Computed values

formula	functional	d_min (film–substrate) [Å]	interface dipole [eV]
P63/mmc Tl(10-10) on F-43m AlP(110)	r²SCAN+rVV10	2.79	-1.12